Simulation summary

Formula	Space group	Case	Method	Remark	Result
low-density a-InGaZnO4 (ρ = 5.24 g/cm³)	-	Zn atom (bonded to 4 O; 2.74 Å from the defect) at an O vacancy holding two H (charge 0; as two H on metals; the missing O was bonded to 1 In, 1 Ga and 1 Zn; nearest metals Ga at 1.7 Å, Zn at 1.8 Å, In at 2.7 Å, Zn at 2.8 Å and In at 3.5 Å)	DFT-r2SCAN	such values missed their lab check; a learned potential made the glass	⁶⁷Zn quadrupole coupling constant (C_Q) 30.3 MHz; EFG asymmetry parameter η 0.74
the gas-phase reaction Pb(NEt2)2 → PbH(NEt2) + EtN=CHMe	-	-	transition-state theory on CCSD(T)//PBE0-D3(BJ)	not checked against measurements	log10(k∞/s⁻¹) at 200 °C 0.4; log10(k∞/s⁻¹) at 300 °C 2.7; log10(k∞/s⁻¹) at 400 °C 4.3
ferroelectric lithium niobate	#161	P_O center, optimal growth conditions for doping, P at -0.66 eV and O at -3.46 eV on a chemical-potential scale where the pure elements are 0	r²SCAN with HSE06 band edges	an unsure finite-size correction; not checked against measurements	charge-state +5 formation energy (E_F at the VB maximum) -13.88 eV
t-platinum dibismuthide	-	r2SCAN lattice parameters and atomic positions	DFT-PBEsol	without dispersion, so weakly bound layers or chains may lie too far apart	Sharvin conductance per unit area through the (0001) plane 0.273 ×10¹⁵ S/m²; Sharvin conductance per unit area through the (10-10) plane 0.227 ×10¹⁵ S/m²; Sharvin conductance per unit area through the (11-20) plane 0.232 ×10¹⁵ S/m²; Sharvin conductance per unit area through the (10-11) plane 0.264 ×10¹⁵ S/m²
amorphous hydrogenated silicon carbonitride (a-SiCN:H) containing 21 at.% hydrogen (Si46N32C26H28 model)	-	one Cl2 molecule, energetically preferred site in one glass model, centered 1.98 Å from the nearest atom of the unperturbed network, closest approach Cl–H at 2.28 Å, guest at rest	r²SCAN+rVV10	the glass is a bond-switching model; for the intact gas, which may also react with the glass	maximum guest harmonic frequency in the frozen-host approximation 290 cm-1; harmonic vibrational frequency of the guest's 2nd highest mode with the glass atoms frozen 220 cm-1; 3rd highest harmonic frequency from the guest-only partial Hessian 180 cm-1; harmonic wavenumber ν̃ of the 4th highest guest mode in a rigid glass matrix 130 cm-1; harmonic wavenumber ν̃ of the 5th highest guest mode in a rigid glass matrix 90 cm-1; harmonic wavenumber ν̃ of the 6th highest guest mode in a rigid glass matrix 90 cm-1
β-Si3N4(0001) with 6.0 × 10¹⁴ cm⁻² OH and 6.0 × 10¹⁴ cm⁻² NH	-	3-hexyne adsorbed, supercell area of 1.50 nm²	r²SCAN+rVV10	the slab has a lower form	adsorption-induced dipole moment per cell, positive if its positive end points away from the surface 0.43 e Å; adsorption-energy ZPE correction 0.03 eV; molar entropy of adsorption (harmonic) at 250 °C and 1 bar -166 J/(mol K)
bond scission of adsorbed Al(C2H5)2 that gives Al(C2H5)* and C2H5* on the Al-terminated (110) surface of Al3Ta	-	-	rev-vdW-DF2	this method puts whole depositions too far uphill	reaction energy relative to isolated adsorbed species, without coadsorbate interactions 0.23 eV
H-covered GaN(0001)-2×2 with N adatoms	-	reaction H(g) + H* → H2(g) (abstraction by a radical) at a surface N adatom, 1.05 nm² cell	RPBE//r²SCAN+rVV10	not checked against measurements	binding energy before reaction (negative if bound) 0.05 eV; reaction energy ΔE, separated reactants → separated products 0.08 eV; ΔE_rxn from the separated reactants to the adsorbed products, prior to desorption 0.08 eV; product desorption energy -0.01 eV